We ran rigid-ion Morse (force field) on TiSiO<sub>4</sub> (space group F-43m) (remark: without LO-TO splitting) and found that its highest zone-center phonon frequency is 1058 cm⁻¹.